Calculated properties

formula; symmetry; theory; remark; result
monoclinic Nb5TiC4; No. 12; DFT (r2SCAN); the magnetic order is undecided; "largest atomic magnetic moment 0.16 μ_B; μ_0M_s 0.00 T; absolute spin polarisation at the Fermi level 0.00 %; ferromagnetic stabilization energy relative to the lowest competing magnetic order -2 meV per magnetic atom"
PuNi2Si2; I4/mmm; r2SCAN+rVV10; -; "largest atomic magnetic moment 4.77 μ_B; μ_0M_s 0.00 T; absolute spin polarisation at the Fermi level 0.00 %; ferromagnetic stabilization energy relative to the lowest competing magnetic order -53 meV per magnetic atom"
orthorhombic NiGdC2; No. 38; DFT (r2SCAN); -; "largest atomic magnetic moment 6.99 μ_B; μ_0M_s 0.00 T; absolute spin polarisation at the Fermi level 0.00 %; ferromagnetic stabilization energy relative to the lowest competing magnetic order -7 meV per magnetic atom"
triclinic Nb7NiLi24O28; No. 1; DFT (r2SCAN); -; "largest atomic magnetic moment 1.61 μ_B; μ_0M_s 0.00 T; ferromagnetic stabilization energy relative to the lowest competing magnetic order -1 meV per magnetic atom"